First-principles data

| Crystal | Case | Method | Remark | r(Si-H) [Å] | Shortest Si–Si bond length [Å] | Longest Si–Si bond length [Å] | Interatomic distance of the Si-Co bond (substrate to adsorbate) [Å] |
|---|---|---|---|---|---|---|---|
| Si(100)-(2×1), with one H on each dimer atom | surface Si atom (bonded to H and 3 Si, and to Co of the adsorbate; 0.1 Å below the adsorbate-free surface's top heavy atom) beside the adsorbed product of the step Si-H* + CoCp(CO)2 → Si-Co(CO)2* + CpH, coverage 0.85 per nm² | r²SCAN+rVV10 | the product may have lower forms | 1.67 | 2.36 | 2.38 | 2.28 |